First-principles data

Task: estimate the r2SCAN+rVV10 result for a surface O atom (bonded to H and In, and to Al of the adsorbate; 0.7 Å above the adsorbate-free surface's top heavy atom) beside the adsorbed product of the step O-H* + O-AlMeCl* → (O)2AlCl* + CH4 (earlier: AlMe2Cl monomer binds at O-H and loses Me as CH4) on non-crystalline InGaZnO4 carrying 6.9 OH per nm² of surface (surface concentration Γ = 0.86 nm⁻²) (remark: one small patch, and a learned potential made the glass; the surface is metastable, as it has a lower form; the product may have lower forms).
Answer: O-H bond distance 0.96 Å, O-In bond distance 2.24 Å and substrate–adsorbate bond distance d(O–Al) 1.76 Å